| Formula | Symmetry | Functional | Remark | Result |
|---|---|---|---|---|
| orthorhombic EuCs2O2 | No. 60 | r²SCAN | - | maximum magnetic moment on an individual atom 6.48 μB; magnetization 0.00 T; energy of the lowest non-ferromagnetic order relative to the ferromagnetic state -1 meV per magnetic atom |
| ScMn3P3 | Cmc21 | r2SCAN+rVV10 | - | maximum magnetic moment on an individual atom 4.05 μB; magnetization 0.46 T; modulus of the electron spin polarization P(EF) 49 % |
| V3Se4 | C2/m | r2SCAN+rVV10 | - | maximum magnetic moment on an individual atom 1.97 μB; magnetization 0.00 T; modulus of the electron spin polarization P(EF) 0.00 %; energy of the lowest non-ferromagnetic order relative to the ferromagnetic state -60 meV per magnetic atom |
| rhombohedral TaYN | No. 166 | r²SCAN | - | maximum magnetic moment on an individual atom 0.11 μB; magnetization 0.00 T; modulus of the electron spin polarization P(EF) 0.00 %; energy of the lowest non-ferromagnetic order relative to the ferromagnetic state -11 meV per magnetic atom |
| monoclinic Cu2WV | No. 11 | r²SCAN | the magnetic order is undecided | maximum magnetic moment on an individual atom 0.88 μB; magnetization 0.04 T; modulus of the electron spin polarization P(EF) 3 % |
| triclinic Fe9O14 | No. 2 | r2SCAN+U | - | maximum magnetic moment on an individual atom 3.88 μB; magnetization 0.20 T; energy of the lowest non-ferromagnetic order relative to the ferromagnetic state -212 meV per magnetic atom |
| monoclinic RuCrBaH6 | No. 9 | r²SCAN | - | maximum magnetic moment on an individual atom 2.76 μB; magnetization 0.00 T; energy of the lowest non-ferromagnetic order relative to the ferromagnetic state -36 meV per magnetic atom |
| monoclinic Cu3BiFr2F11 | No. 8 | r2SCAN+U | the magnetic order is undecided | maximum magnetic moment on an individual atom 0.81 μB; magnetization 0.00 T; energy of the lowest non-ferromagnetic order relative to the ferromagnetic state -25 meV per magnetic atom |
| hexagonal Cr2VP3 | No. 193 | r²SCAN | - | maximum magnetic moment on an individual atom 2.47 μB; magnetization 0.00 T; modulus of the electron spin polarization P(EF) 0.00 % |
| orthorhombic CrVZr2As2 | No. 26 | r²SCAN | - | maximum magnetic moment on an individual atom 2.77 μB; magnetization 0.11 T; modulus of the electron spin polarization P(EF) 37 % |
| orthorhombic Mn2CuS3 | No. 72 | r²SCAN | - | maximum magnetic moment on an individual atom 4.08 μB; magnetization 0.00 T; energy of the lowest non-ferromagnetic order relative to the ferromagnetic state -79 meV per magnetic atom |
| rhombohedral Co2Fe2Mn | No. 166 | r²SCAN | - | maximum magnetic moment on an individual atom 3.39 μB; magnetization 2.48 T; modulus of the electron spin polarization P(EF) 8 %; energy of the lowest non-ferromagnetic order relative to the ferromagnetic state 182 meV per magnetic atom |
| orthorhombic V2TiO4 | No. 42 | r2SCAN+U | - | maximum magnetic moment on an individual atom 2.02 μB; magnetization 0.00 T; energy of the lowest non-ferromagnetic order relative to the ferromagnetic state -279.8 meV per magnetic atom |
| triclinic IrCu2Sr2O5 | No. 2 | r²SCAN | - | maximum magnetic moment on an individual atom 0.43 μB; magnetization 0.00 T; energy of the lowest non-ferromagnetic order relative to the ferromagnetic state -4 meV per magnetic atom |
| Fe3B2 | P4/mbm | r²SCAN | - | maximum magnetic moment on an individual atom 2.67 μB; magnetization 1.90 T; modulus of the electron spin polarization P(EF) 32 %; energy of the lowest non-ferromagnetic order relative to the ferromagnetic state 125 meV per magnetic atom |
| cubic Ag2WMg | No. 225 | r²SCAN | - | maximum magnetic moment on an individual atom 1.67 μB; magnetization 0.00 T; modulus of the electron spin polarization P(EF) 0.00 %; energy of the lowest non-ferromagnetic order relative to the ferromagnetic state -22 meV per magnetic atom |
| tetragonal AlGa2Fe | No. 136 | r²SCAN | - | maximum magnetic moment on an individual atom 0.59 μB; magnetization 0.00 T; energy of the lowest non-ferromagnetic order relative to the ferromagnetic state -2 meV per magnetic atom |
| triclinic NbCa3O5 | No. 2 | r²SCAN | the magnetic order is undecided | maximum magnetic moment on an individual atom 0.22 μB; magnetization 0.03 T; energy of the lowest non-ferromagnetic order relative to the ferromagnetic state 0.0 meV per magnetic atom |
| orthorhombic Mn5Sc | No. 38 | r²SCAN | - | maximum magnetic moment on an individual atom 3.65 μB; magnetization 0.00 T; modulus of the electron spin polarization P(EF) 0.00 %; energy of the lowest non-ferromagnetic order relative to the ferromagnetic state -288.3 meV per magnetic atom |
| rhombohedral ScMnMgO4 | No. 166 | r2SCAN+U | the magnetic order is undecided | maximum magnetic moment on an individual atom 3.21 μB; magnetization 0.00 T |
| CoNi6Ga | P-6m2 | r²SCAN | - | maximum magnetic moment on an individual atom 2.06 μB; magnetization 0.69 T; modulus of the electron spin polarization P(EF) 61 %; energy of the lowest non-ferromagnetic order relative to the ferromagnetic state 10 meV per magnetic atom |
| monoclinic MnWO7Se | No. 12 | r2SCAN+U+rVV10 | - | maximum magnetic moment on an individual atom 4.24 μB; magnetization 0.00 T; energy of the lowest non-ferromagnetic order relative to the ferromagnetic state -4 meV per magnetic atom |
| monoclinic H3O2Fe2As4F25 | No. 12 | HSE06+D3 | - | maximum magnetic moment on an individual atom 3.77 μB; magnetization 0.00 T; energy of the lowest non-ferromagnetic order relative to the ferromagnetic state -228 meV per magnetic atom |
| Ga5RuO4 | P1 | r²SCAN | - | maximum magnetic moment on an individual atom 0.25 μB; magnetization 0.00 T; modulus of the electron spin polarization P(EF) 0.00 %; energy of the lowest non-ferromagnetic order relative to the ferromagnetic state -5 meV per magnetic atom |